DFT results

HSE06+D3(BJ) gives PtHf₂S₄Se₂ (P3m1, #156) a computed widest gap near the Fermi level of 1.100 eV and a computed gap between filled and empty levels of 1.100 eV.
r2SCAN predicts that a thin (001)-oriented layer of Ce₂S₃ (roughly 8 angstroms thick) has an electron affinity of 3.58 eV.